Simulation summary

Q: What does GGA-PBEsol give for FeLiKRbF6 (F-43m)?
A: The PBEsol share of the thermal expansion from γ > 0 modes offset by γ < 0 modes at 300 K is 0.00 %.